Computed values

At the HSE06 ΔSCF on r2SCAN+rVV10 geometries level, an Al atom (bonded to 3 N, and to O of the surface) of intact adsorbed Al(NMe2)3 on non-crystalline Al2O3 carrying 7.2 OH per nm² of surface (θ = 0.90 nm⁻²) (remark: not checked against measurements; one small patch, and a learned potential made the glass; the surface is metastable, as it has a lower form; at best metastable, as a reacted form is lower; a bond of the surface opens) shows a core-level Al 2p3/2 binding-energy shift (relative to Al bonded to 3 N in gaseous Al(NMe2)3) of 0.17 eV.